| compound | system | functional | remark | result |
|---|---|---|---|---|
| amorphous Si3N4 with 4.3 F and 4.3 NH per nm² | Al atom (bonded to 2 C and Cl, and to N of the surface) of intact adsorbed AlMe2Cl, coverage 0.86 per nm² | r2SCAN ΔSCF on r2SCAN+rVV10 geometries | its lab check passed, but had no case like this; one small patch, and a learned potential made the glass; the surface is metastable, as it has a lower form; its calibration, in a metal, may not carry over | Al 2p3/2 core-level binding energy (CLBE, from the surface's pre-adsorption vacuum level, aligned to one measured peak) 77.79 eV |
| polar orthorhombic (Pca21) HfO2 with Ce on 6.25% of the cation sites | (001) film at +1% biaxial strain, one quasi-random Hf30Ce2O64 cell, uniform polarization reversal through the tetragonal structure | r2SCAN | not checked against measurements; the tetragonal structure is distorted | end-point energy difference of the switching path (final minus initial) at fixed dopant arrangement 3.2 meV per formula unit; half of the polarisation reversal 2P_s along the c-axis 45.9 μC/cm² |